Calculations on a neutral Zr vacancy in Y3Zr2N4 (P-3m1) (36-atom cell, from the pure elements) with hybrid DFT (HSE06) (remark: doubtful: it includes the strain energy of another functional's geometry) yield an E_form of 4.91 eV.
With PBEsol+D3, we obtain for a neutral Mg-on-Cd antisite in CsMg3CdAs3 (Pmm2) (32-atom cell, from the pure elements) (remark: doubtful: it includes the strain energy of another functional's geometry) an E_form of -0.83 eV.
With r2SCAN+D3(BJ), we obtain for the neutral N self-interstitial in YSc6GaN8 (Pmm2) (32-atom cell, from the pure elements) (remark: doubtful: it includes the strain energy of another functional's geometry) an E_form of 1.76 eV.
Calculations on a neutral interstitial H atom in LuCo3B2 (P6/mmm) (36-atom cell, from the pure elements) with DFT (PBEsol) yield an E_form of 0.05 eV.
Calculations on a neutral Au-on-Pd antisite (site 2 of 5) in NbPd14Au (P4/mmm) (32-atom cell, from the pure elements) with DFT (PBEsol) yield an E_form of -0.24 eV.
Calculations on a neutral Nb vacancy in TiNbAlC (P-3m1) (32-atom cell, from the pure elements) with DFT (PBEsol) yield an E_form of 4.47 eV.
Calculations on a neutral V-on-Ta antisite in TaVSi (P-62m) (27-atom cell, from the pure elements) with MACE-MPA-0 (machine-learned potential) yield an E_form of 0.52 eV.
With DFT (PBEsol), we obtain for a neutral Au vacancy (8-fold site) in Au6Cu (P4/mmm) (28-atom cell, Cu-rich) an E_form of 1.18 eV.
With DFT (PBEsol), we obtain for the neutral Si self-interstitial in Zr3Ge2SiN8 (Imm2) (28-atom cell, from the pure elements) (remark: doubtful: the cells may differ in a second way, such as a distortion that only some of them made, so their differences needn't come from the stated change) an E_form of -1.08 eV.
Calculations on a neutral Se vacancy (site 3 of 4) in Ta2WSe4Te2 (P3m1) (36-atom cell, from the pure elements) with rVV10 (remark: doubtful: the cell isn't fully relaxed) yield an E_form of 2.26 eV.
Calculations on a neutral Pd vacancy (next to 12 Pd) in CoPd7 (Fm-3m) (32-atom cell, Pd-rich) with DFT (r2SCAN) (remark: doubtful) yield an E_form of 1.64 eV.
With hybrid DFT (HSE06), we obtain for a neutral Mg vacancy (site 2 of 3) in Sr2Mg4SnGe3 (P-4m2) (30-atom cell, from the pure elements) (remark: doubtful: it includes the strain energy of another functional's geometry) an E_form of 2.44 eV.
Calculations on a neutral Au vacancy in CaAuAs (P31m) (27-atom cell, from the pure elements) with optPBE-vdW (remark: doubtful: it includes the strain energy of another functional's geometry) yield an E_form of 0.35 eV.
Calculations on a neutral Ru-on-Rh antisite (next to 2 Pt, 4 Rh and 6 Ru) in Ru5Rh4Pt (Pm) (40-atom cell, from the pure elements) with DFT (PBEsol) yield an E_form of -0.10 eV.
With hybrid DFT (HSE06), we obtain for a neutral As-on-Na antisite in NaAsS2 (Cc) (32-atom cell, from the pure elements) (remark: doubtful: it includes the strain energy of another functional's geometry) an E_form of 3.59 eV.
With hybrid DFT (HSE06), we obtain for a neutral Br vacancy (2-fold site) in SnBr2 (tin(II) bromide) (Pnma) (24-atom cell, Sn-rich) (remark: doubtful: it includes the strain energy of another functional's geometry) an E_form of 1.35 eV.
With TM, we obtain for a neutral Al-on-Nb antisite (15-fold site) in Nb3AlC (Cmcm) (30-atom cell, from the pure elements) (remark: doubtful: it includes the strain energy of another functional's geometry) an E_form of 1.46 eV.
Calculations on a neutral Ga vacancy in Ag2GaGeTe4 (I-4) (32-atom cell, from the pure elements) with SG4 (remark: doubtful: it includes the strain energy of another functional's geometry) yield an E_form of 0.53 eV.
Calculations on a neutral interstitial Xe atom in BaMg2As2O8 (R-3) (52-atom cell, from the pure elements) with DFT (PBEsol) (remark: doubtful: the cell isn't fully relaxed) yield an E_form of 5.34 eV.
With rev-vdW-DF2, we obtain for a neutral Se-on-Mo antisite (next to 6 S) in WMo3S4Se4 (P-6m2) (36-atom cell, from the pure elements) an E_form of 5.59 eV.
Calculations on a neutral Sb-on-Bi antisite in Ca4Bi2Sb (I-42d) (28-atom cell, from the pure elements) with DFT (r2SCAN) yield an E_form of -0.36 eV.
With DFT (PBEsol), we obtain for a neutral Ru vacancy in Zr5Ru (P4/mmm) (24-atom cell, Zr-rich) an E_form of 0.78 eV.
Calculations on a neutral Li vacancy in LiPtIn2 (Fm-3m) (32-atom cell, from the pure elements) with DFT (LDA) (remark: doubtful: it includes the strain energy of another functional's geometry) yield an E_form of 0.68 eV.
Calculations on a neutral Ag vacancy (5-fold site) in Ag3As2O8 (P-1) (26-atom cell, from the pure elements) with DFT (r2SCAN) yield an E_form of 1.90 eV.
Calculations on a neutral S-on-Si antisite in a sheet of SiS (silicon monosulfide) (48-atom cell, Si-rich) with MACE-MPA-0 (machine-learned potential) yield an E_form of 2.94 eV.
With r2SCAN+SOC, we obtain for a neutral Te vacancy (site 4 of 4) in In5GaTe4Se2 (P3m1) (36-atom cell, from the pure elements) (remark: doubtful: it includes the strain energy of another functional's geometry) an E_form of 1.30 eV.
Calculations on a neutral Pt vacancy in ScPtPd6 (P4/mmm) (32-atom cell, from the pure elements) with PET-OMat-S (machine-learned potential) yield an E_form of 1.20 eV.
Calculations on a neutral In vacancy (site 4 of 6) in In6AlP6As (R3m) (42-atom cell, from the pure elements) with r2SCAN+D3(BJ) (remark: doubtful: it includes the strain energy of another functional's geometry) yield an E_form of 4.68 eV.
With DFT (r2SCAN), we obtain for a neutral Mo vacancy (site 2 of 2) in W3Mo4 (I4/mmm) (35-atom cell, Mo-rich) an E_form of 3.44 eV.
Calculations on a neutral Cu vacancy (next to 12 Cu) in Cu7Al (Fm-3m) (32-atom cell, Al-rich) with DFT (PBEsol) yield an E_form of 1.04 eV.
Calculations on a neutral Se vacancy (site 2 of 2) in Cd7S4Se2Te (R3m) (42-atom cell, from the pure elements) with SOGGA (remark: doubtful: it includes the strain energy of another functional's geometry) yield an E_form of 2.97 eV.
Calculations on a neutral Si vacancy (site 4 of 4) in Ge7Si4C3 (R3m) (42-atom cell, from the pure elements) with DFT (PBEsol) yield an E_form of 1.93 eV.